compound & case & theory & remark & net s spin on the atom (in its PAW sphere) [electrons] & net p spin on the atom (in its PAW sphere) [electrons] & net d spin on the atom (in its PAW sphere) [electrons] \\
\hline
am-InGaZnO$_{4}$ & In atom (neighbours O at 2.11, 2.16, 2.16, 2.18 and 2.27 Å; nearest metal Zn at 3.05 Å; 2.26 Å from the defect) at an O vacancy (charge +1; the missing O was bonded to 3 In and 1 Ga; nearest metals In at 2.1 Å, In at 2.3 Å, Ga at 2.3 Å, In at 2.5 Å and Ga at 3.4 Å) & LAK on r2SCAN geometries & a learned potential made the glass; it may ionize in a larger cell; this form is never the stable one in HSE06 & 0.027 & 0.012 & 0.003 \\